Calculated properties

Na2IrNi (R3m) by r²SCAN+D3(BJ) => magnetization M 0.32 Bohr magnetons per atom
cadmium thiogallate (CdGa2S4) (#111) by PBEsol => lowest ω_opt(Γ) (< 0 if imaginary) 70.55 cm⁻¹, mean clamped-ion dielectric constant 6.114, isotropically averaged refractive index n(λ → ∞) 2.473, Δn (n_e − n_o) -0.045; vs experimental value: CdGa2S4 (I-4): electronic permittivity = 6.2 (along c, 300 K), refractive index = 2.3 (single crystal, at 500 nm, in the basal plane)
KCa4Sb3 (#123) by PBEsol => lowest ω_opt(Γ) (< 0 if imaginary) -26.86 cm⁻¹
ordered Mg0.2Cd0.6Hg0.2Se0.2Te0.8 (#8) by HSE06 => formation enthalpy -0.64 eV/atom
Ca2PtO4 (#65) by PBEsol (remark: doubtful) => directionally averaged hole effective mass (harmonic mean) 1.655 m_0
AuBiF4 (#141) by r2SCAN => formation enthalpy -1.78 eV/atom
NaCdI3 (#12), at the lattice parameters of AgCdI3 by r²SCAN+D3(BJ) => lowest ω_opt(Γ) (< 0 if imaginary) -30.51 cm⁻¹
HfMnGe (#189) by HSE12s => cell volume per atom 17.5 A^3/atom
Li2RaSiS4 (#121) by PBEsol => computed E_g 2.63 eV
KRbTe (F-43m) by r2SCAN (remark: doubtful) => directionally averaged hole effective mass (harmonic mean) 2.643 m_0
TiMo5IrAg (#25) by PET-MAD-S 1.6 (machine-learned potential) => lowest ω_opt(Γ) (< 0 if imaginary) 83.91 cm⁻¹
Nb4TaMo (#164) by AM05 => density of states within about 0.2 eV of the Fermi energy 1.264 states/eV per atom